Calculated properties

Compound, Space group, Functional, Density [g/cm³], Energy above competing phases [meV/atom], Cohesive energy [eV/atom], States at Fermi level [per eV per atom]
ZrZn11, I41/amd, r2SCAN, 7.64, 45, 1.94, 0.23